DFT results

an O vacancy with added F near the interface of amorphous Al2O3 on amorphous InGaZnO4, 2.5 Å into the amorphous InGaZnO4 from interface 2; HISS (remark: one site in one model; a nearby site is lower; a lower state of another sort isn't counted; a lower structure may be missing; not checked against measurements); binding energy Eb referenced to an isolated F atom, positive for a bound state, for the Fermi level at the valence band maximum of amorphous InGaZnO4: 2.13 eV; binding energy Eb referenced to an isolated F atom, positive for a bound state, for the Fermi level at the middle of the amorphous InGaZnO4 band gap: 3.91 eV
Si dangling bond with three C neighbors and an added F atom near the 4H-SiC(11-20)/SiO2 interface, Δz = 0.8 Å into 4H-SiC from interface 1; r2SCAN (remark: one site in one model; the site was built around H, so may be tight; a lower structure may be missing; not checked against measurements); detachment energy of fluorine as a free atom, with the charge state staying at +1: 5.51 eV; detachment energy of fluorine as a free atom, with the charge state staying at 0: 6.48 eV; F binding energy Eb (vs. free atom, positive = bound, EF at the 4H-SiC VBM): 5.51 eV; E_bind(F) (isolated-atom reference, exothermic positive, EF at midgap of 4H-SiC): 6.48 eV; fluorine binding energy referenced to the isolated atom in the n-type limit (Fermi energy at the CBM of 4H-SiC, positive if favorable): 6.30 eV
C_O accompanied by added F near the interface of an a-SiO2 layer on a-InGaZnO4 (model #2), at a depth of 2.0 Å in amorphous InGaZnO4 from interface 1; HISS (remark: one site in one model; includes a wider rearrangement of the stack; an unsure charge correction; not checked against measurements); detachment energy of fluorine as a free atom, with the charge state staying at +3: 4.28 eV; binding energy Eb referenced to an isolated F atom, positive for a bound state, for the Fermi level at the valence band maximum of amorphous InGaZnO4: 0.56 eV; binding energy Eb referenced to an isolated F atom, positive for a bound state, for the Fermi level at the middle of the amorphous InGaZnO4 band gap: 2.33 eV